r2SCAN+rVV10 predicts that the band of the symmetric Mo-N stretch of N bonded to two C and two Mo (mixed with the torsion of CH3 bonded to N; motion of the slab's own bonds; one mode per cell) at the reacting site after the step SiMe3(NMe2) → SiMe3* + NMe2* on O-covered Mo(110) (2×1, 0.5 ML, threefold hollows) (1.1 nm² supercell) (remark: the product may have lower forms; less sure, as it couples to atoms that were held) has a contrib. of named motion to band of 34 %.
r2SCAN+rVV10 predicts that the band of the rock of CH3 bonded to N (the 2nd highest in wavenumber of 4 such; one mode per cell) at the reacting site after the step SiMe3(NMe2) → SiMe3* + NMe2* on clean α-quartz SiO₂(0001), its surface capped by siloxane (Si-O-Si) bridges (1.4 nm² supercell) (remark: the product may have lower forms) has a contrib. of named motion to band of 80 %.
r2SCAN+rVV10 predicts that the band of the C-N stretch of NH bonded to C and Ru (mixed with the bend of CH bonded to two C and Ru; one mode per cell) at the reacting site after the step aniline → NHPh* + H* (aniline dissociates at a bond to H) on clean Ru(0001) surface (1.0 nm² supercell) (remark: the product may have lower forms) has a contrib. of named motion to band of 53 %.
r2SCAN+rVV10 gives the band of the rock of NH2 bonded to two Si (one mode per cell) at the reacting site after the step N-MoCl4* + NH3 → N-MoCl3(NH2)* + HCl (earlier: MoCl5 binds at N-H and loses Cl as HCl; one surface proton had also moved) on β-Si₃N₄(0001) with NH₂ and NH coverages of 6.0 and 6.0 nm⁻² (1.5 nm² supercell) (remark: the product may have lower forms) a contrib. of named motion to band of 75 %.
r2SCAN+rVV10 gives the band of the rock of SH2 bonded to Zn (mixed with the wag of SH2 bonded to Zn; the lower in wavenumber of 2 such; 2 modes per cell) at the reacting site before the step S-H* + HfCl4 → S-HfCl3* + HCl on cubic (zinc-blende) ZnS(110) with H₂S adsorbed two-thirds molecularly and one-third dissociatively as SH and H, at one molecule per surface Zn site (1.2 nm² supercell) a contrib. of named motion to band of 76 %.
r2SCAN+rVV10 gives the band of the Si-Ge stretch of GeH3 bonded to Si (mixed with the motion of the slab's own bonds; 2 modes per cell) at the reacting site after the step Ge2H6(g) → GeH3* + GeH3* (at an adatom and the nearest rest atom (bare Si and bare Si)) on clean Si(111) 2×2 adatom reconstruction (1.5 nm² supercell) (remark: the product may have lower forms; less sure, as it couples to atoms that were held) a contrib. of named motion to band of 63 %.
r2SCAN+rVV10 predicts that the band of the Hf-O stretch of O bonded to Hf and Mo (mixed with the Hf-O stretch of OH bonded to three Hf; the lower in wavenumber of 2 such; one mode per cell) at the reacting site after the step O-H* + O-MoO2Cl* → (O)2MoO2* + HCl (earlier: MoO2Cl2 binds at O-H and loses Cl as HCl) on hydroxylated monoclinic HfO2(-111), with 2.3 terminal OH and 2.3 bridging OH per nm² (1.3 nm² cell) (remark: other bonds also changed, which the equation doesn't show; the product may have lower forms; less sure, as it couples to atoms that were held) has a contrib. of named motion to band of 50 %.
r2SCAN+rVV10 predicts that the band of the skeletal bend at C bonded to three C and Ru (the 3rd highest in wavenumber of 3 such; 2 modes per cell) at the reacting site after the step Ru(dmbd)(CO)3 → Ru(dmbd)(CO)2* + CO* (dmbd = 2,3-dimethylbutadiene) on bare W(110) (1.1 nm² cell) (remark: the product may have lower forms) has a contrib. of named motion to band of 32 %.